With r2SCAN+U, we obtain for the (010) surface of MoO(PO4) (Cc) (ending in 2 O (out of MoO2) over Mo (out of MoO2) and O) a computed surface bandgap Eg of 1.73 eV.
With r2SCAN+rVV10, we obtain for the (11-2) face of potassium binoxalate (P2_1/c) (O termination above K) a computed surface bandgap Eg of 3.00 eV.
Calculations on the (010) surface of K2PtTe2 (Immm) (ending in Te over K2Pt) with r2SCAN+rVV10 yield a computed surface bandgap Eg of 0.36 eV.
With r2SCAN, we obtain for the (010) face of gamma-lithium thiophosphate (Li2S2 termination above PS) a computed surface bandgap Eg of 3.03 eV.
Calculations on the (010) face of K3LiSi4 (Pnma) (a half layer of Li termination above K) with r2SCAN yield a computed surface bandgap Eg of 1.43 eV.
With r2SCAN, we obtain for the (010) face of orthorhombic magnesium silicon nitride (N termination above MgSi) a computed surface bandgap Eg of 3.60 eV.
Calculations on the (001) face of Ca3InN3 (Cmcm) (Ca3InN3 termination above Ca3InN3) with r2SCAN yield a computed surface bandgap Eg of 0.42 eV.
With r2SCAN, we obtain for the (001) face of Ba2Cu(PO4)2 (C2/m) (O termination above O and Ba) a computed surface bandgap Eg of 1.89 eV.
With r2SCAN, we obtain for the (001) surface of PtP2O7 (P21/c) (ending in half a plane of O over O, P, PO2, half a plane of O and O) a computed surface bandgap Eg of 0.44 eV.
With r2SCAN, we obtain for the (100) surface of BiIrS (P213) (ending in BiS over Ir) a computed surface bandgap Eg of 0.42 eV.
With r2SCAN+rVV10, we obtain for the (001) surface of CuIn3P2Te2 (P-4m2) (ending in half a plane of Cu over Te) a computed surface bandgap Eg of 0.31 eV.
Calculations on the (110) face of Ba5Ru2O9(O2) (C2/c) (Ba (out of Ba3Ru2) termination above O, a half layer of O, 2 O, Ba2Ru2 (out of Ba3Ru2) and 2 O) with r2SCAN yield a computed surface bandgap Eg of 1.06 eV.